First-principles data

1. ZnAlAsSe (Pmn21): r2SCAN+rVV10 heat of formation -0.72 eV/atom
2. PtAu2Sn4 (C2/m): r2SCAN+rVV10 particle elongation (Gibbs–Wulff construction) 1.01, flatness of the crystal's equilibrium form 1.176, percentage area of the main crystallographic form in the equilibrium habit 18 %, weighted surface energy γ̄ (Wulff shape) 1.01 J/m², energy of formation of a 5 nm nanocrystal -0.088 eV/atom, particle sphericity from the Wulff construction 0.95
3. AgPbCuHgTe4 (I-4): r2SCAN+rVV10 heat of formation -0.11 eV/atom
4. Y11Al20RuO48 (F222): DFT-r2SCAN V/N 10.8 A^3/atom
5. 8H-silicon carbide: HSE06 with spin-orbit coupling where it matters, at 300 K hole density-of-states effective mass (HSE06) 2.06 m0
6. La2Au (012) surface (Pnma): DFT-r2SCAN WF 2.74 eV
7. monoclinic tridymite (silica) (Cc), Na_{i} center: DFT-r2SCAN excess volume of the cell with one added Na atom over the pristine cell 1.3 Å^3, change in total cell magnetisation on addition of one sodium atom 0.00 μ_B
8. Bi4O4Se3 (Amm2), N_{O} center: the study of a defect (r2SCAN, against HSE06's band edges) defect formation energy E_f (E_F at midgap, most favorable chemical potentials) 2.27 eV, defect formation energy E_f (most stable site, E_F at mid-gap, growth conditions favoring the defect) 2.27 eV
9. Rh3InSnSe2 (R-3m): DFT-HSE06 theoretical lowest direct bandgap 0.54 eV, theoretical band-gap energy (incl. SOC) 0.18 eV
10. ZnSn(BO3)2 (R-3): DFT-r2SCAN mass density 5.20 g/cc, ΔE vs. competing phases 5 meV per atom, cohesion energy 5.58 eV/atom
11. Ba2ScPt7As3 (I-4m2): DFT-r2SCAN shear modulus 40 GPa, Young modulus 108 GPa
12. Mo4(P4O13)(PO4)(P2O7) (P-1): r2SCAN+U mass density 3.45 g/cc, ΔE vs. competing phases 21 meV per atom
13. Ag2VO2(AsO4) (P-1): DFT-r2SCAN total magnetic moment per atom 0.00 μ_B/atom
14. Mg8V5O16 (P1): DFT-HSE06 theoretical E_g 1.37 eV
15. Eu3Pt13B2 (P6/mmm): r2SCAN+rVV10 (remark: the magnetic order is undecided) total magnetic moment per atom 1.09 μ_B/atom
16. AgCuHgGeTe4 (110) surface (I-4): DFT-r2SCAN E_surf 0.33 J/m²